DFT results

Compound, Space group, System, Method, Remark, Result
GaN, -, "nitrogen vacancy, charge 0, spin 1/2, about Cs symmetry, nucleus: N with 4 Ga at 1.94 to 1.95 Å, 3.82 Å from the atom with the most spin, mean of 2 alike", DD-PBE0 on HSE06 geometries, "the sign means little, as η is near 1", ¹⁴N NQCC 0.30 MHz
beta-Si3N4, P63/m, "interstitial N, charge +2, spin 1/2, about Cs symmetry, nucleus: N with 3 Si at 1.68 to 1.76 Å, 3.35 Å from the atom with the most spin, mean of 2 alike", r²SCAN on HSE06 geometries, -, ¹⁴N NQCC -1.92 MHz; integrated spin magnetization in the atom's Voronoi volume 0.026 electrons
wurtzite AlN, P63mc, "vacancy of Al, charge 0, spin 3/2, about C3v symmetry, nucleus: N with 3 Al at 1.86 Å, 3.36 Å from the atom with the most spin", r²SCAN on HSE06 geometries, -, ¹⁴N NQCC 3.58 MHz; integrated spin magnetization in the atom's Voronoi volume 0.550 electrons